Task: estimate the DFT (r2SCAN) result for Au8In3Sn in Cm, #8.
Answer: energy of formation -0.12 eV per atom

Q: What does DFT (r2SCAN) give for Ti2FeIrSb2 in R3m, #160?
A: The energy of formation is -0.62 eV per atom.

Task: estimate the r²SCAN+U result for KNiAsF6 in P3, #143.
Answer: energy of formation -2.37 eV per atom

Q: What does r²SCAN+U give for FeSiO3 in Pbca?
A: The energy of formation is -2.48 eV per atom.
Measurements on it find a formation enthalpy of -285 kcal/mol (orthoferrosilite).